Task: estimate the r²SCAN result for Rb3TlLa2In2O8 (space group C2/m) (remark: doubtful: the cell and its end members may not have kept one structure).
Answer: formation energy referenced to the P2/m phases of Rb2LaInO4 and Tl2LaInO4 -0.644 meV/atom